DFT results

compound	system	functional	remark	ETS relative to the separated reactants [eV]	transition-state energy relative to the adsorbed state [eV]	transition-state energy difference between the inhibited and uninhibited surfaces (inhibited − uninhibited, each at its best site) [eV]
a-SiO2 with a surface OH coverage of 4.1 per nm²	reaction O-H* + Ru(tmm)(CO)3 → O-Ru(CO)3(tmm·H)* (Ru(tmm)(CO)3 = tricarbonyl(trimethylenemethane)ruthenium) at a full inhibitor layer of (3-aminopropyl)triethoxysilane (bound by APTES + H* → SiC7H18NO2* + C2H6O; 1.4 per nm²), less one molecule per cell,, slab cell with a surface area of 1.45 nm²	optB88-vdW//r²SCAN+rVV10	not checked against measurements; from a constrained structure, not a true saddle; one patch of a glass that a learned potential made; the slab has a lower form	0.40	1.38	0.50